Calculated properties

crystal  symmetry  system  functional  remark  result  experiment
GaIn₂NaF₆  Fm-3m, cubic  -  LDA  -  CBM effective mass 0.43 mₑ  -
RhTiAs  F-43m, cubic  -  mBEEF  -  formation energy from the elements -1.05 eV atom⁻¹  -
Sn₂ZnCoO₆  R3, rhombohedral  -  LDA  -  density of electronic states g(E) within roughly 0.2 eV on either side of the Fermi level 0.723 states/eV per atom; spin polarization near the Fermi level -99.51 %; largest local magnetic moment (spin contribution) 2.542 Bohr magnetons  -
CdCaOS  P6₃mc, hexagonal  -  HSE06  -  computed minimum direct band gap 2.818 eV; hole conductivity effective mass (directional harmonic mean) 0.553 mₑ; Hill-averaged shear modulus GH 31.05 GPa; Hill-averaged Young's modulus 80.98 GPa; elastic modulus C11 112.3 GPa; elastic modulus C12 48.45 GPa  -
V₂CuO₆  P-1, triclinic  +0.5% [001] uniaxial strain  HSE06  without LO-TO splitting  top zone-centre optical mode 1041 cm⁻¹  -
Nb₂TiSi₂  P4/mbm, tetragonal  -  PBEsol  -  density of electronic states g(E) within roughly 0.2 eV on either side of the Fermi level 0.284 states/eV per atom; Hill-averaged shear modulus GH 132.1 GPa; Hill-averaged Young's modulus 322.7 GPa; elastic modulus C11 365.9 GPa; elastic modulus C12 102.1 GPa; elastic modulus C13 120.5 GPa  -
AlIn₅P₄Sb₂  P3m1, trigonal  -  r2SCAN+D3(BJ)-ATM+SOC  -  cell volume per atom 27.4 Å³ per atom  -
VLiBeO₄  I-4, tetragonal  biaxially strained by +2.25% in the (100) plane, cell otherwise fixed  HSE06  -  computed Eg 5.23 eV  -
Sn₂V₆O  P-3m1, trigonal  cell parameters taken from Ti₆Sn₂O  PBEsol  -  density of electronic states g(E) within roughly 0.2 eV on either side of the Fermi level 0.795 states/eV per atom  -
bismuthinite (Bi₂S₃)  -  -  r2SCAN+D4  -  computed Eg 1.64 eV  band gap = 1.3 eV (direct)
TiZn₂Se₂S₂  Fmm2, orthorhombic  -  r2SCAN  -  formation energy from the elements -1.00 eV atom⁻¹  -
Al₂MgSe₄  I-4, tetragonal  -  PBEsol  -  elastic modulus C13 31.00 GPa; elastic modulus C33 49.44 GPa; elastic modulus C44 29.58 GPa; Poisson's ratio (Voigt–Reuss–Hill average) 0.276; isotropic aggregate VP 4.027 km s⁻¹; aggregate shear-wave velocity VS 2.241 km s⁻¹  -
CaHgC₄N₄S₄  I-4, tetragonal  -  r2SCAN  -  frequency of the lowest Γ-point optical mode (negative values denote imaginary frequencies) -63.06 cm⁻¹; orientationally averaged electronic relative permittivity εr,∞ 3.445; zero-frequency electronic refractive index (directional average) 1.856; optical birefringence (extraordinary minus ordinary) -0.221  -
CoV₂  I4/mcm, tetragonal  -  vdW-DF-cx  -  frequency of the lowest Γ-point optical mode (negative values denote imaginary frequencies) 163.7 cm⁻¹  -
BS  R3m  -  HSE06  doubtful: it includes the strain energy of another functional's geometry  formation energy from the elements -0.45 eV atom⁻¹  -
RbCuSe  I4/mmm  -  PBEsol  -  cell volume per atom 35.5 Å³ per atom  -